[r2SCAN+rVV10 shifted to the HSE06 gap] C7H8O in P2_1, no. 4: refractive index at long wavelengths = 1.72, electronic permittivity = 2.96, refractive index at 589 nm = 1.76, birefringence at long wavelengths = 0.134, birefringence at 589 nm = 0.146, Abbe number = 27
[r2SCAN meta-GGA] NbMn4In intermetallic in F-43m, no. 216: absorption of a small sphere in water (400 to 700 nm) = 13 μm²/μm³, absorption of a small sphere in water (700 to 1350 nm) = 3.6 μm²/μm³
[r2SCAN meta-GGA] YScCu intermetallic in Pnma, no. 62: formation energy = -0.18 eV/atom
[r2SCAN meta-GGA] B19 MgCd: states at the Fermi level = 0.27 per eV per atom